DFT results

beta-AgVO3(010) slab (space group Cm), top layer AgVO3, then AgVO3, from the bulk band edges; HSE06; CBM depth below vacuum: 4.56 eV
RbSb2(PO4)(SO4)2(001) slab (space group P-1), top layer half a plane of O, then S, 2 O, half a plane of O and Rb; r2SCAN; shift of the outer O atoms toward the vacuum, relative to the slab midplane: -0.05 Å
Ba2Ag3AlSn4(001) slab (space group P-4m2), top layer half a plane of Ba, then Sn and, on the other side, top layer half a plane of Ba, then Ag; r2SCAN; average surface energy: 0.90 J m-2; mean tensile surface stress averaged over in-plane directions: -0.1 N/m
Ti6AlSi (space group P-6m2), (10-11) surface, ending in 2 Ti over 2 Ti and TiSi; r2SCAN; vacuum work function: 3.78 eV
MgCdSe2 (space group P-4m2), selenium vacancy; DD-RSH-CAM (remark: further charges may be stable); transition level (0/2+) above E_v: 1.93 eV; transition level (0/2+) below E_c: 1.27 eV
BaLa2ZnO5 (space group I4/mcm), oxygen vacancy, Wyckoff position 4c at (0, 0, 0), growth conditions giving the defect its lowest formation energy; r²SCAN with HSE06 band edges (remark: further charges may be stable); E_form (E_F at midgap): 0.52 eV
C3H4KN7O (space group P21), (10-1) surface, ending in half a plane of H over CN2; r²SCAN+rVV10; E_surf: 0.21 J m-2
Y2GeO5(001) slab (space group C2/c), top layer Y, then O; r2SCAN; shift of the outer Y atoms toward the vacuum, relative to the slab midplane: -0.43 Å